According to r²SCAN, a (10-10)-oriented surface of intermetallic WCo7 (space group P-6m2, No. 187) (2 Co termination above WCo) has an electron work function of 4.98 eV.